Ir(111) (clean surface), surface Ir atom (bonded to 9 Ir, and to N of the adsorbate; 0.1 Å above the adsorbate-free surface's top heavy atom) beside reacted SiH2(NHtBu)2 (split into C8H20N2Si (on Ir) and 2 × H (on Ir)), adsorbate coverage of 0.63 per nm²
functional: r²SCAN+rVV10
remark: other products may be lower
shortest Ir-Ir bond distance: 2.69 angstrom
maximum Ir–Ir bond length: 2.79 angstrom
d(Ir–N_ads): 2.22 angstrom